First-principles data

When one CH4 molecule in SiO2 with an amorphous structure (static geometry at the minimum-energy site of one simulation cell, centre 3.38 Å from the closest atom of the guest-free glass, closest contact H···O = 2.82 Å) is calculated with r²SCAN+rVV10 (remark: a learned potential made the glass), the harmonic wavenumber of the guest with the glass held still (highest mode) is 3130 cm-1, the harmonic wavenumber of the guest with the glass held still (2nd highest mode) is 3130 cm-1, the harmonic wavenumber of the guest with the glass held still (3rd highest mode) is 3120 cm-1, the harmonic wavenumber of the guest with the glass held still (4th highest mode) is 3000 cm-1, the harmonic wavenumber of the guest with the glass held still (5th highest mode) is 1550 cm-1 and the harmonic wavenumber of the guest with the glass held still (6th highest mode) is 1550 cm-1.